[PET-MAD-S 1.6 (machine-learned potential)] Rb2CaBr2I2 (I4/mmm): C44 = 3.66 GPa, Voigt-Reuss-Hill Poisson ratio ν_VRH = 0.290, speed of sound (longitudinal, polycrystalline) = 2.572 km/s, aggregate shear-wave velocity VS = 1.398 km/s, θD^el = 133.3 K
[DFT (PBEsol)] B1 ScSb: C44 = 23.96 GPa, Voigt-Reuss-Hill Poisson ratio ν_VRH = 0.275, speed of sound (longitudinal, polycrystalline) = 4.667 km/s, aggregate shear-wave velocity VS = 2.601 km/s, θD^el = 296.8 K
[DFT (PBEsol)] FeIr3 intermetallic (Pm-3m, no. 221) (remark: not the ground state; doubtful): C44 = 297.9 GPa, Voigt-Reuss-Hill Poisson ratio ν_VRH = 0.224, speed of sound (longitudinal, polycrystalline) = 5.916 km/s, aggregate shear-wave velocity VS = 3.527 km/s, θD^el = 493.0 K
[PET-MAD-S 1.6 (machine-learned potential)] LiAgBa2Te2F2 (P-4m2, no. 115), on the lattice of LiAgPb2Te2F2: C44 = 36.43 GPa, Voigt-Reuss-Hill Poisson ratio ν_VRH = 0.309, speed of sound (longitudinal, polycrystalline) = 4.030 km/s, aggregate shear-wave velocity VS = 2.119 km/s, θD^el = 250.0 K
[MACE-MPA-0 (machine-learned potential)] copper bismuth telluride (Cu3BiTe4) (I-42m, no. 121): C44 = 8.43 GPa, Voigt-Reuss-Hill Poisson ratio ν_VRH = 0.410, speed of sound (longitudinal, polycrystalline) = 2.800 km/s, aggregate shear-wave velocity VS = 1.095 km/s, θD^el = 119.6 K
[PET-OMat-S (machine-learned potential)] Ta4HfW5 intermetallic (P4/mmm, no. 123): C44 = 55.19 GPa, Voigt-Reuss-Hill Poisson ratio ν_VRH = 0.377, speed of sound (longitudinal, polycrystalline) = 4.115 km/s, aggregate shear-wave velocity VS = 1.829 km/s, θD^el = 237.2 K
[PET-OMat-S (machine-learned potential)] calcium gold antimonide (CaAuSb) (P63mc, no. 186): C44 = 25.51 GPa, Voigt-Reuss-Hill Poisson ratio ν_VRH = 0.276, speed of sound (longitudinal, polycrystalline) = 3.153 km/s, aggregate shear-wave velocity VS = 1.754 km/s, θD^el = 197.8 K
[PET-MAD-S 1.6 (machine-learned potential)] ZnAt2 (I-42d, no. 122) (remark: doubtful: it relaxed to a cell whose proportions differ from the given one's by over 8%): C44 = 10.88 GPa, Voigt-Reuss-Hill Poisson ratio ν_VRH = 0.276, speed of sound (longitudinal, polycrystalline) = 1.790 km/s, aggregate shear-wave velocity VS = 0.996 km/s, θD^el = 96.93 K
[DFT (PBEsol)] L12 YPd3 (Pm-3m, no. 221): C44 = 80.38 GPa, Voigt-Reuss-Hill Poisson ratio ν_VRH = 0.311, speed of sound (longitudinal, polycrystalline) = 4.777 km/s, aggregate shear-wave velocity VS = 2.501 km/s, θD^el = 325.9 K [experiment: Debye temperature = 312 K (polycrystal, calorimetric, low-temperature specific heat)]
[DFT (PBEsol)] NiGeO3 (R32, no. 155): C44 = 97.00 GPa, largest local magnetic moment (spin contribution) = 1.551 μB, Voigt-Reuss-Hill Poisson ratio ν_VRH = 0.300, speed of sound (longitudinal, polycrystalline) = 7.471 km/s, aggregate shear-wave velocity VS = 3.991 km/s, θD^el = 627.0 K
[SevenNet-l3i5 (machine-learned potential)] strontium indium oxide (Sr3In4O9) (R32, no. 155): C44 = 22.18 GPa, Voigt-Reuss-Hill Poisson ratio ν_VRH = 0.344, speed of sound (longitudinal, polycrystalline) = 5.269 km/s, aggregate shear-wave velocity VS = 2.567 km/s, θD^el = 346.4 K
[PET-MAD-S 1.6 (machine-learned potential)] Cd4IrAuIn2 intermetallic (P-6m2, no. 187): C44 = 19.45 GPa, Voigt-Reuss-Hill Poisson ratio ν_VRH = 0.373, speed of sound (longitudinal, polycrystalline) = 3.385 km/s, aggregate shear-wave velocity VS = 1.525 km/s, θD^el = 186.8 K
[GFN1-xTB (tight binding)] lonsdaleite (C): C44 = 444.9 GPa, Voigt-Reuss-Hill Poisson ratio ν_VRH = 0.133, Vickers hardness HV from an empirical formula = 77.52 GPa, speed of sound (longitudinal, polycrystalline) = 18.43 km/s, aggregate shear-wave velocity VS = 11.98 km/s, θD^el = 2206 K [experiment: C (diamond, Fd-3m): Poisson's ratio = 0.07 (indenter), Vickers hardness = 100 GPa (nominal value), longitudinal speed of sound = 18000 m/s (average value), transverse speed of sound = 12.3 km/s (derived from measured elastic constants), Debye temperature = 2230 K]
[PET-MAD-S 1.6 (machine-learned potential)] MgTi2B6 (P6/mmm): C44 = 183.0 GPa, Voigt-Reuss-Hill Poisson ratio ν_VRH = 0.082, speed of sound (longitudinal, polycrystalline) = 10.42 km/s, aggregate shear-wave velocity VS = 7.034 km/s, θD^el = 1112 K
[DFT (r2SCAN)] iron platinum silicide (Fe3Pt4Si) (I4/mmm, no. 139), on the lattice of Fe3Co4Si: C44 = 147.4 GPa, largest local magnetic moment (spin contribution) = 2.861 μB
[PET-OMat-S (machine-learned potential)] Hf8Ru3Pd intermetallic (P4/mmm, no. 123): C44 = 59.65 GPa, Voigt-Reuss-Hill Poisson ratio ν_VRH = 0.315, speed of sound (longitudinal, polycrystalline) = 4.083 km/s, aggregate shear-wave velocity VS = 2.120 km/s, θD^el = 265.4 K